K3Sr2IrO6 [C2/m]; r2SCAN shifted to the HSE06 gap; long-wavelength refractive index: 2.07; high-frequency dielectric constant: 4.27; n(589 nm): 1.74; Δn (long-wavelength limit): 0.210; Δn at 589 nm: 0.834; threshold energy for direct absorption of 1 per micrometer: 1.73 eV